DFT results

gaseous Ru(OH)F4I | ωB97M-V//ωB97X-D3(BJ) (remark: spin-contaminated) | lowest-energy spin multiplicity 3
gaseous Rh(CH3O)F5 | ωB97M-V//ωB97X-D3(BJ) (remark: spin-contaminated; a ground state's spin is unsure) | lowest-energy spin multiplicity 2
gaseous Cr(CO)5(OH2)⁻, in loosely held pieces, anion of: aquapentacarbonylchromium | ωB97M-V//ωB97X-D3(BJ) | multiplicity of the most stable spin state 2